First-principles data

Within PBEsol, Tm2TeS2 (space group Immm, No. 71) is found to have a density ρ of 6.32 g/cm³.

Within r2SCAN, SrCaSn (space group P-62m) is found to have a total magnetic moment per atom of 0.0 μ_B/atom.

intermetallic Mn3Fe4Co (space group R-3m, No. 166) was studied in r2SCAN, where its total magnetic moment per atom equals 3.0 μ_B/atom.

Within HSEsol, ScKP2S7 (space group C2, No. 5) is found to have a theoretical band gap Eg of 3.1 eV.

Within r²SCAN+rVV10, cesium metavanadate (space group Pbcm, No. 57) is found to have a bulk modulus B0 of 30 GPa. Experimentally, it has a bulk modulus of 62.9 GPa (single crystal, isothermal, linear P-V fit, single-crystal XRD).

the cesium manganese selenide Cs2MnSe2 (space group Ibam, No. 72) was studied in r²SCAN+rVV10, where its theoretical smallest valence-to-conduction band separation at the same k-point equals 2.74 eV.

Within r²SCAN+rVV10, the francium potassium scandium bromide Fr2KScBr6 (space group Fm-3m, No. 225) is found to have a total magnetic moment per atom of 0.0 μ_B/atom.

the lanthanum ruthenium silicide LaRuSi3 (space group I4mm, No. 107) was studied in rev-vdW-DF2, where its total magnetic moment per atom equals 0.0 μ_B/atom.

Within PBE, simple cubic antimony is found to have a ΔHf of 0.0 eV atom⁻¹. Measurements on Sb (amorphous, IV explosive) find a formation enthalpy of 2.54 kcal/mol (298 K).

lanthanum orthotellurate (space group P-3m1, No. 164) was studied in PBE, where its density ρ equals 7.16 g/cm³, its decomposition energy (negative if stable) equals 130 meV/atom and its cohesive energy equals 5.66 eV atom⁻¹.

Within PBE, the silver fluoride Ag3F13 (space group P1, No. 1) is found to have a V/N of 18 A^3/atom.

Within r2SCAN, the potassium silver hydride K2AgH3 (space group Cmce, No. 64) is found to have a density ρ of 2.82 g/cm³, a decomposition energy (negative if stable) of -15 meV/atom and a cohesive energy of 2.14 eV atom⁻¹.

intermetallic ThPaBi (space group I4/mmm, No. 139) was studied in r²SCAN+rVV10 (remark: the magnetic order is undecided), where its maximum atomic magnetic moment μ_max equals 0.54 μB, its saturation magnetisation μ_0M_s equals 0.09 T, its abs((N_↑ − N_↓)/(N_↑ + N_↓)) at EF equals 25 % and its energy by which FM order is favored over the best competing order equals 1 meV per magnetic atom.

the barium yttrium molybdenum oxide Ba2YMoO6 (space group Fm-3m, No. 225) was studied in r2SCAN, where its density ρ equals 6.23 g/cm³, its decomposition energy (negative if stable) equals -28 meV/atom, its cohesive energy equals 6.16 eV atom⁻¹ and its density of states at the Fermi level equals 0.29 per eV per atom.

Within r²SCAN+rVV10, Pd5Cl14 (space group P-1) is found to have a total magnetic moment per atom of 0.0 μ_B/atom.

Within r2SCAN, the lithium cadmium arsenide Li6Cd3As4 (space group R3m, No. 160) is found to have a density ρ of 4.61 g/cm³ and a cohesive energy of 2.50 eV atom⁻¹.

Within PBE, sodium hydroxide (space group P212121, No. 19) is found to have a bulk modulus B0 of 21 GPa.

Within PBE force theorem, Monte Carlo, VMnNi2Sb2 (space group I-42d) (transition: Curie) is found to have a TC (magnetic force theorem) of 489 K.

Within r2SCAN, the rubidium manganese chromium sulfide RbMn3CrS4 (space group P2, No. 3) is found to have a ΔHf of -1.1 eV atom⁻¹.

Within r²SCAN linear response, Monte Carlo, NbSr2HO3 (space group Immm, No. 71) is found to have a Néel point calculated by the linear-response method of 352 K.

intermetallic PdCuSn (space group P63/mmc, No. 194) (compare: mixture) was studied in LDA, where its volume in the local-density approximation equals 15.51 A^3/atom and its E_form calculated within the LDA equals -0.207 eV atom⁻¹.

the sodium copper titanium selenide NaCu3TiSe4 (space group P-43m, No. 215) was studied in r2SCAN, where its V/N equals 22 A^3/atom.

the rubidium nickel aluminum oxide RbNi3AlO8 (space group R-3m, No. 166) was studied in r²SCAN+rVV10, where its total magnetic moment per atom equals 0.0 μ_B/atom.

MnSiB2O6 (space group R-3, No. 148) was studied in r²SCAN+U, where its bulk modulus B0 equals 180 GPa.